Calculated properties

[r²SCAN+rVV10] β-ZrF4(100) with one extra ZrF4 unit, ligand transfer F* + AlCl(CH3)2 → CH3* + AlFCl(CH3), which hands CH3 to the added Zr atom (originally bonded to 6 F), simulation cell with a 1.54 nm² cross-section parallel to the surface: carbon-zirconium distance in the transition-state geometry, for the bond that forms = 2.33 Å, aluminum-fluorine distance in the transition-state geometry, for the bond that forms = 2.14 Å, Al-C separation at the saddle point (bond broken in the reaction) = 2.34 Å, ω_imag at the TS, lower bound on its absolute value = 65 cm⁻¹